First-principles data

Within ωB97M-V//PBE0-D3(BJ), the gas-phase reaction Fe(C6H6)(chd) → Fe(C6H6) + chd (chd: 1,3-cyclohexadiene) (remark: not checked against measurements; the functionals disagree widely; spin-contaminated) is found to have a DH_298 (bond dissociation enthalpy) of 207.4 kJ mol⁻¹, a ΔG_rxn at 298 K and 1 bar of 149 kJ mol⁻¹, a ΔG_rxn at 500 K and 1 bar of 108 kJ mol⁻¹ and a ΔG_rxn at 700 K and 1 bar of 67 kJ mol⁻¹.
Within CCSD(T)//PBE0-D3(BJ), the gas-phase reaction GaMe2(OSiH3) → GaMe(OSiH3) + Me (remark: not checked against measurements) is found to have a DH_298 (bond dissociation enthalpy) of 316.9 kJ mol⁻¹.
the gas-phase reaction SrCl2 → SrCl + Cl was studied in ωB97M-V//PBE0-D3(BJ) (remark: not checked against measurements), where its DH_298 (bond dissociation enthalpy) equals 482.9 kJ mol⁻¹, its ΔG_rxn at 298 K and 1 bar equals 450 kJ mol⁻¹, its ΔG_rxn at 500 K and 1 bar equals 426 kJ mol⁻¹ and its ΔG_rxn at 700 K and 1 bar equals 403 kJ mol⁻¹.
the gas-phase reaction MoCpH(CO)3 → MoH(CO)3 + Cp was studied in r2SCAN-D4//PBE0-D3(BJ) (remark: not checked against measurements), where its DH_298 (bond dissociation enthalpy) equals 465.5 kJ mol⁻¹.
the gas-phase reaction PtI4 → PtI3 + I was studied in PBE0-D3(BJ) (remark: not checked against measurements; a species has a lower, rearranged form), where its DH_298 (bond dissociation enthalpy) equals 144.3 kJ mol⁻¹ and its entropy of reaction at 298 K and 1 bar equals 136 J/(mol K).
Within ωB97M-V//PBE0-D3(BJ), the gas-phase reaction MoO2Et2 → MoO2Et + Et is found to have a DH_298 (bond dissociation enthalpy) of 254.9 kJ mol⁻¹, a ΔG_rxn at 298 K and 1 bar of 202 kJ mol⁻¹, a ΔG_rxn at 500 K and 1 bar of 164 kJ mol⁻¹ and a ΔG_rxn at 700 K and 1 bar of 127 kJ mol⁻¹.
Within PBE0-D3(BJ), the gas-phase reaction NbCl5(NMe3) → NbCl5 + NMe3 (remark: not checked against measurements) is found to have a DH_298 (bond dissociation enthalpy) of 85.3 kJ mol⁻¹ and an entropy of reaction at 298 K and 1 bar of 183 J/(mol K).
Within PBE0-D3(BJ), the gas-phase reaction MgCp2(SMe2) → MgCp2 + Me2S (remark: not checked against measurements) is found to have a DH_298 (bond dissociation enthalpy) of 17.1 kJ mol⁻¹ and an entropy of reaction at 298 K and 1 bar of 146 J/(mol K).